PBEsol predicts that ScYAl2N4 in P4mm, #99 has a mass per unit volume of 4.638 g/cm^3, a mean nearest-neighbour (NN) spacing of 1.995 Å, a unit cell dimension a of 3.197 Å, a c-axis length of 8.543 Å and an average distance from the Y site to its 6 nearest neighbors of 2.287 Å.